Calculated properties

r2SCAN gives CoGaSn [F-43m] an absorptive part of the interband relative permittivity at 0.5 eV of 43, an absorptive part of the interband relative permittivity at 0.75 eV of 15, an absorptive part of the interband relative permittivity at 1 eV of 14, an absorptive part of the interband relative permittivity at 1.25 eV of 16, an absorptive part of the interband relative permittivity at 1.5 eV of 13 and an absorptive part of the interband relative permittivity at 2 eV of 15. r2SCAN predicts that DyIrSi3 [I4mm] has an absorptive part of the interband relative permittivity at 0.5 eV of 26, an absorptive part of the interband relative permittivity at 0.75 eV of 26, an absorptive part of the interband relative permittivity at 1 eV of 35, an absorptive part of the interband relative permittivity at 1.25 eV of 24, an absorptive part of the interband relative permittivity at 1.5 eV of 24 and an absorptive part of the interband relative permittivity at 2 eV of 24. r2SCAN gives EuPd2Al3 [P6/mmm] an absorptive part of the interband relative permittivity at 0.5 eV of 103, an absorptive part of the interband relative permittivity at 0.75 eV of 56, an absorptive part of the interband relative permittivity at 1 eV of 41, an absorptive part of the interband relative permittivity at 1.25 eV of 26, an absorptive part of the interband relative permittivity at 1.5 eV of 20 and an absorptive part of the interband relative permittivity at 2 eV of 12. r2SCAN predicts that YIrAl [Pnma] has an absorptive part of the interband relative permittivity at 0.5 eV of 55, an absorptive part of the interband relative permittivity at 0.75 eV of 39, an absorptive part of the interband relative permittivity at 1 eV of 44, an absorptive part of the interband relative permittivity at 1.25 eV of 34, an absorptive part of the interband relative permittivity at 1.5 eV of 23 and an absorptive part of the interband relative permittivity at 2 eV of 15. r2SCAN predicts that Ti2MnGe2 [P4/mbm] has an absorptive part of the interband relative permittivity at 3 eV of 13 and an absorptive part of the interband relative permittivity at 5 eV of 12. r2SCAN predicts that Au2GeBi [Pmmn] has an absorptive part of the interband relative permittivity at 3 eV of 12 and an absorptive part of the interband relative permittivity at 5 eV of 6.3. r2SCAN gives Sc4AsPSe2 [P2/m] an absorptive part of the interband relative permittivity at 3 eV of 7.9 and an absorptive part of the interband relative permittivity at 5 eV of 9.9. r2SCAN predicts that CsRbAu2Hg2 [P-3m1] has an absorptive part of the interband relative permittivity at 3 eV of 7.7 and an absorptive part of the interband relative permittivity at 5 eV of 3.0.